Simulation summary

* amorphous MoO3 with 4.1 OH per nm² (a model of molybdenum's native oxide), reaction [C2H5O]* + HfCl4 → Cl* + [C2H5O]HfCl3 at a full inhibitor layer of ethanol (bound by EtOH + OH* → C2H5O* + H2O; 3.4 per nm²), 1.46 nm² cell: rev-vdW-DF2//r2SCAN+rVV10 (remark: not checked against measurements; from a constrained structure, not a true saddle; one patch of a glass that a learned potential made) TS energy relative to separated reactants -0.44 eV, activation barrier relative to the adsorbed state 0.99 eV
* OH-terminated amorphous HfO2 (6.7 OH nm⁻²), reaction O-H* + Hf(MeCp)2Me2 → O-Hf(MeCp)Me2* + MeCpH (Hf(MeCp)2Me2 = dimethylbis(methylcyclopentadienyl)hafnium) at a full inhibitor layer of acetylacetone (enol) (bound by Hacac + OH* → C5H7O2* + H2O; 3.3 per nm²), A = 1.19 nm² per cell: optB88-vdW//r2SCAN+rVV10 (remark: not checked against measurements; from a constrained structure, not a true saddle; one patch of a glass that a learned potential made) TS energy relative to separated reactants 3.87 eV, activation barrier relative to the adsorbed state 4.83 eV, increase in TS energy caused by the inhibitor, relative to the uninhibited surface, each at its best site 4.08 eV